Ti2RhN (R-3m, no. 166), (11-20) face, 8.7 Å slab by GGA-PBEsol → density of states within about 0.2 eV of the Fermi level 0.833 states/eV per atom
V5Ir (Cmmm, no. 65), (010) face, 18.7 Å slab by MS1 → density of states within about 0.2 eV of the Fermi level 0.902 states/eV per atom